With r2SCAN, we obtain for Ti3Ir3Ge2Si in P-62m an electrons per atom (filled shells, Ti 3d) of 2.9, a band centre from the Fermi level (filled shells, Ti 3d) of -2.29 eV, an electrons per atom (filled shells, Ir 5d) of 8.0, a band centre from the Fermi level (filled shells, Ir 5d) of -3.80 eV, an electrons per atom (filled shells, Ge 4s) of 1.3 and a band centre from the Fermi level (filled shells, Ge 4s) of -10.12 eV. Calculations on Mg2Co3As in R-3m with r2SCAN yield a shear modulus of 73.8 GPa, a Young's modulus of 184 GPa, a Poisson ratio of 0.24, a density of 6.11 g/cm³, a hydrostatic bulk modulus of 119 GPa and a universal anisotropy index of 0.32. With r2SCAN+rVV10, we obtain for CsSCN in Pnma a distance to the next valence band of 0.00 eV. Calculations on ordered Hf0.5Ti0.5CuGe2 in P4mm with r2SCAN yield a mean Bader charge (Hf) of 1.56 e, a mean Bader charge (Ti) of 1.35 e, a mean Bader charge (Cu) of -0.16 e and a mean Bader charge (Ge) of -0.65 e. Calculations on SrPbSn2Cl8 in P-1 with r2SCAN+rVV10 yield a field gradient Vzz (Sr) of 3.43 ×10²¹ V/m², a field gradient's asymmetry (Sr) of 0.89, a quadrupole coupling size (Sr) of 25.3 MHz, a highest NQR line (Sr) of 3.93 MHz, a field gradient Vzz (Pb) of 7.92 ×10²¹ V/m² and a field gradient's asymmetry (Pb) of 0.93. With r2SCAN, we obtain for ZrSnO4 in I-4m2 an elastic constant (C11) of 320 GPa, an elastic constant (C12) of 98.0 GPa, an elastic constant (C13) of 136 GPa, an elastic constant (C33) of 230 GPa, an elastic constant (C44) of 25.8 GPa and an elastic constant (C66) of 37.3 GPa. With r2SCAN, we obtain for ordered Hf0.25Zr0.75P in P3m1 (remark: metallic, and in good metals electrons carry most of the heat) a bulk over shear modulus of 1.67, a longitudinal sound speed of 6.34 km/s, a transverse sound speed of 3.66 km/s, a mean sound speed of 4.07 km/s, a Debye temperature of 457 K and a minimum lattice thermal conductivity of 1.1 W/(m K). Calculations on KNaCoBr4 in P21/m with r2SCAN+U+rVV10 yield a mean electron effective mass of 40.00 m_e.